Computed values

- W3NbS7Se (P3m1), antimony dopant on a sulfur site (SbS) (site 5 of 7), with 14.3% antimony: r2SCAN+D3(BJ) density of states within about 0.4 eV of the Fermi energy 0.344 states/eV per atom
- tungsten rhenium oxide (WReO6) (P4/mbm), niobium dopant on a tungsten site (NbW), 1 of 4 replaced: DFT-PBEsol density of states within about 0.4 eV of the Fermi energy 0.138 states/eV per atom
- fcc Co, ruthenium substitutional (RuCo), with 3.7% ruthenium: LAK density of states within about 0.4 eV of the Fermi energy 0.624 states/eV per atom, spin polarisation in the vicinity of the Fermi level -61.36 %, net spin magnetisation per cell 50.82 Bohr magnetons, maximum spin magnetic moment on a single atom 1.990 Bohr magnetons
- niobium tin sulfide (NbSnS2) (P63/mmc): DFT-PBE density of states within about 0.4 eV of the Fermi energy 0.346 states/eV per atom
- ordered PtPdGe0.5Si0.5 (Cm): DFT-PBEsol density of states within about 0.4 eV of the Fermi energy 0.301 states/eV per atom
- HfTiSi2 (Pmc21), Ag substituting for Ti, 1 in 8: r2SCAN+rVV10 density of states within about 0.4 eV of the Fermi energy 0.376 states/eV per atom
- ordered NaMnAs0.5Sb0.5 (P4mm): DFT-PBE (remark: not the ground state) density of states within about 0.4 eV of the Fermi energy 0.620 states/eV per atom, spin polarisation in the vicinity of the Fermi level -14.20 %, maximum spin magnetic moment on a single atom 2.113 Bohr magnetons
- lithium antimonide (LiSb) (P4/mmm), gallium dopant on a lithium site (GaLi), 1 of 16 replaced: DFT (r2SCAN) (remark: doubtful) density of states within about 0.4 eV of the Fermi energy 0.338 states/eV per atom
- Ta2Nb4CN2 (C2): DFT-PBE density of states within about 0.4 eV of the Fermi energy 0.354 states/eV per atom
- ordered Hf0.5Zr0.5H2 (C2/m): DFT (r2SCAN) density of states within about 0.4 eV of the Fermi energy 0.205 states/eV per atom
- intermetallic ScCd3 (P63/mmc), tantalum dopant on a scandium site (TaSc), 1 of 6 replaced: optB88-vdW density of states within about 0.4 eV of the Fermi energy 0.590 states/eV per atom
- strontium hafnium phosphide (SrHfP2) (R-3m), barium dopant on a strontium site (BaSr), 1 of 7 replaced: DFT (r2SCAN) density of states within about 0.4 eV of the Fermi energy 0.118 states/eV per atom
- Ga2Al2N3P (P3m1), neutral P vacancy, 32-atom cell: PBE+D4 density of states within about 0.4 eV of the Fermi energy 0.110 states/eV per atom
- Pt2PdNiSi4 (Pm), Au substituting for Pt (next to 2 Pd, 2 Pt and 6 Si), 25% Au: DFT-PBEsol density of states within about 0.4 eV of the Fermi energy 0.301 states/eV per atom
- intermetallic Al2Cu (P-3m1), palladium dopant on a copper site (PdCu), 1 of 9 replaced: DFT-PBEsol (remark: doubtful) density of states within about 0.4 eV of the Fermi energy 0.250 states/eV per atom
- Mg16ScAl12 (I-43m): DFT (r2SCAN) density of states within about 0.4 eV of the Fermi energy 0.368 states/eV per atom
- hafnium zirconium niobium nitride (Hf2ZrNbN4) (Cmmm), chlorine dopant on a nitrogen site (ClN) (next to 4 Hf, 1 Nb and 1 Zr), 1 of 16 replaced: DFT-PBEsol density of states within about 0.4 eV of the Fermi energy 0.344 states/eV per atom
- Sc2ZrAs2Se2 (Pmmm): DFT-PBEsol density of states within about 0.4 eV of the Fermi energy 0.365 states/eV per atom
- LiBe2PbGe (P4/nmm), Si substituting for Ge, 1 in 6: WC density of states within about 0.4 eV of the Fermi energy 0.182 states/eV per atom
- hafnium silicide (Hf5Si3) (P63/mcm): DFT-PBE density of states within about 0.4 eV of the Fermi energy 0.497 states/eV per atom
- Nb2CS2, nitrogen dopant on a carbon site (NC) in a sheet, with 14.3% nitrogen: vdW-DF-cx density of states within about 0.4 eV of the Fermi energy 0.300 states/eV per atom
- titanium rhenium germanide (TiReGe) (P31m): rSCAN density of states within about 0.4 eV of the Fermi energy 0.265 states/eV per atom
- Hf5C2N3 (C2/m): rSCAN density of states within about 0.4 eV of the Fermi energy 0.228 states/eV per atom
- copper chromium selenide (CuCr2Se4) (I41/amd), zinc dopant on a copper site (ZnCu), 1 of 4 replaced: DFT-PBEsol density of states within about 0.4 eV of the Fermi energy 0.308 states/eV per atom, spin polarisation in the vicinity of the Fermi level 71.07 %, net spin magnetisation per cell 21.21 Bohr magnetons, maximum spin magnetic moment on a single atom 2.653 Bohr magnetons
- ordered In0.5Ga0.25Al0.25Sb (P3m1), neutral antimony on the gallium site (SbGa), 32-atom supercell: PBE+D4 density of states within about 0.4 eV of the Fermi energy 0.139 states/eV per atom
- LiBi (P4/mmm), Zn substituting for Li, 6.25% Zn: DFT (r2SCAN) (remark: doubtful: differences from other cells or methods may come from unequal k-meshes, smearings or other settings) density of states within about 0.4 eV of the Fermi energy 0.328 states/eV per atom
- intermetallic CoRh2CuAl8 (Cmmm): DFT-PBEsol density of states within about 0.4 eV of the Fermi energy 0.404 states/eV per atom
- ordered Ba0.5Sr0.5Ga1.5Al0.5 (P3m1), lanthanum dopant on a strontium site (LaSr), 1 of 4 replaced: revPBE density of states within about 0.4 eV of the Fermi energy 0.592 states/eV per atom
- L11 PtPd: DFT-PBE (remark: doubtful) density of states within about 0.4 eV of the Fermi energy 1.607 states/eV per atom
- fluorite-type AuGa2, tin dopant on a gallium site (SnGa), 1 of 16 replaced: DFT (r2SCAN) (remark: doubtful) density of states within about 0.4 eV of the Fermi energy 0.281 states/eV per atom
- SnGe7 (R3m): DFT-PBEsol density of states within about 0.4 eV of the Fermi energy 0.074 states/eV per atom
- ordered W0.5Mo0.5N (Pmm2), neutral nitrogen monovacancy (VN) (next to 2 Mo and 4 W), 32-atom supercell: DFT-PBE density of states within about 0.4 eV of the Fermi energy 0.476 states/eV per atom